Calculated properties

Within PET-OMAD-S (machine-learned potential), RuIrGa2 (P4/mmm) is found to have a softest optical mode frequency at q = 0 (negative if unstable) of 101.7 cm^-1.